DFT results

According to vdW-DF, InGa4AlN6 in Pmm2 has a directional harmonic mean hole mass ⟨1/m$_{h}$*⟩⁻¹ of 0.508 m0.
At the r²SCAN level, GeTi$_{4}$C$_{4}$Sn in I$\bar{4}$, No. 82 (remark: doubtful) shows a directional harmonic mean hole mass ⟨1/m$_{h}$*⟩⁻¹ of 0.755 m0.
At the GLLB-SC level, NaSrHgBi in F$\bar{4}$3m, No. 216 (biaxially strained by -3% in the (001) plane) (remark: doubtful) shows a directional harmonic mean hole mass ⟨1/m$_{h}$*⟩⁻¹ of 0.256 m0.
According to r²SCAN, corundum-type Mg$_{4}$Ta$_{2}$O$_{9}$ in P$\bar{3}$c1, No. 165 (biaxially strained by +1.5% in the (0001) plane) (remark: doubtful) has a directional harmonic mean hole mass ⟨1/m$_{h}$*⟩⁻¹ of 2.797 m0.